DFT results

gas-phase reaction MoO2(iPr-amd)2 → MoO2(iPr-amd) + iPr-amd, iPr-amd: N,N'-diisopropylacetamidinato | PBE0-D3(BJ) | shortest Mo-N distance to the leaving group in the reactant geometry: 2.077 Å | maximum Mo-N distance to the leaving ligand in the reactant: 2.326 Å | total Wiberg-Mayer bond index to the leaving ligand: 0.88 | net Bader charge on the leaving group in the reactant: -0.46 e | De (frozen fragment geometries): 418 kJ mol⁻¹